Computed values

c-silicon, complex of Ni at an interstitial site and a B substitutional, total magnetic moment 1 μB for q = 0 and 0 μB for q = -1 by DD-r2SCAN (remark: such values missed their lab check) → relaxation energy (charge 0, from the geometry of charge -1) 0.12 eV, Huang Rhys factor (charge 0, from the geometry of charge -1) 6.4, effective phonon energy (charge 0, along the 0/-1 configuration coordinate) 19 meV, relaxation energy (charge -1, from the geometry of charge 0) 0.10 eV, Huang Rhys factor (charge -1, from the geometry of charge 0) 5.4, effective phonon energy (charge -1, along the 0/-1 configuration coordinate) 18 meV
baddeleyite-type hafnia, C at the O position, 4-fold Hf-coordinated O site, mean distance 2.20 Å, total magnetic moment 0 μB for q = 0 and 1 μB for q = -1 by DD-r2SCAN (remark: one charge is never the lowest (negative U); a lower electronic state was found; such values missed their lab check) → relaxation energy (charge 0, from the geometry of charge -1) 2.01 eV
beta-silicon nitride in P6₃/m, P at the N position, 3-fold Si-coordinated N site, mean distance 1.74 Å, total magnetic moment 0 μB for q = 0 and 1 μB for q = -1 by r2SCAN (remark: one charge is never the lowest (negative U); such values missed their lab check) → relaxation energy (charge 0, from the geometry of charge -1) 1.87 eV, Huang Rhys factor (charge 0, from the geometry of charge -1) 34, effective phonon energy (charge 0, along the 0/-1 configuration coordinate) 51 meV, effective phonon energy (charge -1, along the 0/-1 configuration coordinate) 50 meV, emission width at 0 K (hole capture at charge -1) 0.78 eV
alpha-quartz silicon dioxide, Hg at the Si position, overall spin moment 1 μB when the defect charge is -1, 0 μB when it is -2, metastable arrangement when it is -1 by HSE06 (remark: such values missed their lab check) → relaxation energy (charge -1, from the geometry of charge -2) 0.92 eV, Huang Rhys factor (charge -1, from the geometry of charge -2) 40, effective phonon energy (charge -1, along the -1/-2 configuration coordinate) 16 meV, relaxation energy (charge -2, from the geometry of charge -1) 1.01 eV, Huang Rhys factor (charge -2, from the geometry of charge -1) 41, effective phonon energy (charge -2, along the -1/-2 configuration coordinate) 18 meV
4H-silicon carbide, H at an interstitial site, total magnetic moment 0 μB for q = +1 and 1 μB for q = 0 by r2SCAN (remark: a lower electronic state was found; one charge is never the lowest (negative U); such values missed their lab check) → relaxation energy (charge +1, from the geometry of charge 0) 2.34 eV